Within PBEsol (partly with r2SCAN force constants) + T-matrix and Boltzmann transport, Rh at the C position in 4H-silicon carbide (P6₃mc) (4H polytype, C k site, charge state -1, Rh relaxed off-site, free-carrier scattering neglected, defect concentration 1×10²⁰ cm⁻³, directionally averaged) (remark: the same calculation in r2SCAN missed its lab check on dopants that give free carriers; the defect's scattering is probably a little low; from a small supercell, whose images affect the defect strongly) is found to have a lattice contribution to the thermal conductivity at 200 K of 201 W/(m K), a lattice contribution to the thermal conductivity at 400 K of 102 W/(m K) and a lattice contribution to the thermal conductivity at 600 K of 73.1 W/(m K).